According to r²SCAN+rVV10, YCd2Sc3Te8 [R-3m] has a mass density of 5.37 g/cc and a cohesive energy of 4.04 eV atom⁻¹. At the r²SCAN+rVV10 level, tetragonal CuMgZnInTe4 [I-4, No. 82] shows a mean atomic volume of 30 A^3/atom. At the r2SCAN level, orthorhombic CaRhIn2 [Cmcm, No. 63] shows a ΔHf of -0.6 eV atom⁻¹. At the r2SCAN level, monoclinic ErPd3Ge2 [C2/m, No. 12] (remark: 4f moments left out) shows a magnetization M of 0.0 μ_B/atom. At the r2SCAN level, Lu3MgCo7Ga [R3m] shows a magnetization M of 0.8 μ_B/atom. At the r²SCAN+rVV10 level, Gd3Sc2Al3O12 [Ia-3d] (remark: the magnetic order is undecided) shows a magnetization M of 0.0 μ_B/atom. At the r2SCAN level, trigonal Ba2CaO3 [P-3m1, No. 164] shows a ΔHf of -2.8 eV atom⁻¹. At the r2SCAN level, orthorhombic Si2O3Se [Ima2, No. 46] shows a mass density of 2.67 g/cc, a decomposition energy (negative if stable) of 57 meV/atom and a cohesive energy of 5.74 eV atom⁻¹.